- second intermediate in the aqueous cleavage of the Al-O bond of [Al(OH)3-OSi(OH)3]⁻ (a cluster model of a silicate of Al) by H2O2 (keeping its O-O bond), 3 further explicit waters, etchant at 1 mol/L, a path on which the metal first binds the new group; at this point: with the bond whole and a new group other than water on the metal: ωB97M-V/SMD//B3LYP-D4 Wiberg bond order between the central Al and the leaving O 0.27, IAO charge on the central Al atom 1.46 e, q_IAO(leaving O) -0.86 e
- amorphous Na2Si2O5, reaction Si-O + H2O → Si-OH + H-O of one molecule with one Si-O bond, at one 1.58 Å bond picked as typical, with the attacked Si bonded to 4 O, and the leaving O to 1 Si and 3 Na at angles of 92°, 108° and 132° to the bond, with the molecule beside it, before it reacts: r2SCAN+rVV10 (remark: a learned potential made the glass; other bonds change too) d(Si–O) between the attacked and leaving atoms 1.58 Å, r(Si_attacked–O_molecule) 3.41 Å, distance between the O of the molecule and the transferred H 0.97 Å, d(O_leaving–H_transferred) 2.78 Å
- CH3CHOH(a) → CH2CHOH(a) + H(a) on the Co(0001) facet: harmonic transition-state theory on r2SCAN+rVV10//rev-vdW-DF2 (remark: the same calculation in rev-vdW-DF2 missed its lab check on barriers) lg(k_fwd/s⁻¹) at 200 °C 10.3, lg(k_fwd/s⁻¹) at 300 °C 10.8, lg(k_fwd/s⁻¹) at 400 °C 11.1, base-10 logarithm of the per-site reverse rate constant in s⁻¹ at 300 °C and unit coverages 6.8
- α-quartz SiO2(0001) with 9.7 geminal silanols per nm², ordered monolayer of the silanetriol C11H26O3Si (O-H* + R-Si(OH)3 → O-Si(OH)2R* + H2O, R = undecyl), 4.87 molecules per nm², 1 per cell: rev-vdW-DF2 (remark: this kind of calculation missed its lab check; such changes were mostly too negative; the silanes aren't cross-linked; includes a rearrangement of the surface) work function shift ΔΦ on coating (vacuum-level step, excluding band bending) -1.33 eV
- C penetration into stepped Mo(321), 1.8 C atoms/nm², from its most stable site on the surface to that up to 2.15 Å deep: rev-vdW-DF2 ZPE-uncorrected overall barrier 1.78 eV, zero-point energy correction to the barrier -0.01 eV, pre-exponential factor at 300 °C 6.6e+12 s⁻¹
- model of the nitrided Si(001)–SiO2 interface, Si atom (bonded to 3 Si at 2.34 to 2.37 Å; 0.0 Å from the defect's centre; 0.3 Å into the Si from the interface) at a Si dangling bond (backed by three Si, a model of the Pb1 centre) (charge -1; 0.3 Å into the Si from the interface) in a stack: r2SCAN ΔSCF on HSE06 geometries (remark: atoms' shifts narrowly missed their lab check; one small model of the interface; the frozen core made Si's shifts 12% too large in test molecules) Si 2p CLS vs. the average BE inside defect-free Si -1.48 eV
- mono-H-terminated Si(100)-(2×1) (one H bonded to each dimer atom), etch step H2O2(g) → H2O (near the surface, with no covalent bond to it) + O (on its neighbour Si and a further Si), with the surface's Si-Si parted (the first reaction of H2O2 near the Si-Si back bond of (*Si)2(*SiH)SiH), 1.18 nm² cell: r2SCAN+rVV10 ΔZPE of activation from the adsorbed state -0.05 eV, zero-point contribution to the energy of the transition state above the separated reactants -0.02 eV, zero-point energy contribution to the adsorption energy prior to reaction 0.03 eV, zero-point energy correction to the reaction energy, from separated reactants to product 0.05 eV
- clean (100)-oriented TiN surface, tricarbonyl(trimethylenemethane)ruthenium adsorbed on a full inhibitor layer of hexafluoroacetylacetone (enol) (bound by Hhfac → C5HO2F6* + ½ H2; 2.8 per nm²), less one molecule per cell,, 1.78 nm² cell, gas at 10 Pa: transition-state theory on rev-vdW-DF2//r2SCAN+rVV10 (remark: not checked against measurements; its electronic state is in doubt; with estimated vibrations) log10(equilibrium coverage) of the molecularly adsorbed species at 250 °C, as a fraction of sites and with reactions neglected -10.5